Computed values

r2SCAN+rVV10 run on Co2(CO3)Br2 (C2) finished: spin polarisation of a current along its best direction = 0.0 %, largest altermagnetic splitting = 0.00 eV, mean altermagnetic splitting = 0.000 eV, lead of the best altermagnetic order over the best other = -17.5 meV per magnetic atom